Computed values

HSE06 hybrid DFT gives a (100)-cut slab of CoPt₂Ni₄ (thickness ≈ 8 Å, indices referred to the ordered cell, Au substituted for the outermost Pt) a calculated bandgap energy of 0.00 eV.